{"compound": "Y5ZrSb6", "space_group": "C2/m", "system": "(010) surface, 6.4 Å film", "method": "rev-vdW-DF2", "density of states within about 0.2 eV of the Fermi level [states/eV per atom]": 0.657}
{"compound": "MgZrSb", "space_group": "I4/mmm", "method": "DFT-r2SCAN", "density of states within about 0.2 eV of the Fermi level [states/eV per atom]": 0.471}
{"compound": "Co2Hf3Zr(110) surface", "space_group": "Pmc21, no. 26", "system": "7.6 Å film", "method": "HISS", "density of states within about 0.2 eV of the Fermi level [states/eV per atom]": 0.538}
{"compound": "CoHf2Sn(100) surface", "space_group": "P21/m, no. 11", "system": "16.3 Å film", "method": "SG4", "density of states within about 0.2 eV of the Fermi level [states/eV per atom]": 0.807}
{"compound": "Ge2Ir2Sr", "space_group": "I4/mmm, no. 139", "method": "r²SCAN-L", "density of states within about 0.2 eV of the Fermi level [states/eV per atom]": 0.249}
{"compound": "CoPt2", "space_group": "I4/mmm", "system": "(100) surface, 4.0 Å film", "method": "DFT-r2SCAN", "density of states within about 0.2 eV of the Fermi level [states/eV per atom]": 0.801, "spin polarisation near the Fermi level [%]": -54.74, "largest spin moment on one atom [μB]": 2.264}
{"compound": "Al5Co2Ni2Pt", "system": "(101)-oriented film, about 8 Å thick (on the ordered crystal's own axes), with Si for the outermost Al", "method": "DFT-HSE06", "density of states within about 0.2 eV of the Fermi level [states/eV per atom]": 0.273, "spin polarisation near the Fermi level [%]": 2.56, "largest spin moment on one atom [μB]": 1.816}
{"compound": "Co2Ni3Pt2(100) surface", "space_group": "C2/m, no. 12", "system": "4.0 Å film", "method": "BEEF-vdW", "density of states within about 0.2 eV of the Fermi level [states/eV per atom]": 1.225, "spin polarisation near the Fermi level [%]": -71.94, "largest spin moment on one atom [μB]": 1.959}